formula	symmetry	system	functional	result
Ba3ScAlO6	Cmcm	-	DFT-r2SCAN	mean interatomic distance between scandium and its 5 nearest neighbouring atoms 2.095 Å
La2SbTe3	P4/nmm	-	DFT-HSE06	DOS within ~0.4 eV of E_F 0.148 states/eV per atom
Rb3CoH6	Fm-3m	point defect V_Co⁰, 40-site supercell, all Δμ = 0 relative to the elemental phases	PET-OMat-S (machine-learned potential)	E_f 2.8 eV
hexagonal tungsten carbide	-	point defect Ti_W, 1/18 substitution	vdW-DF2	DOS within ~0.4 eV of E_F 0.261 states/eV per atom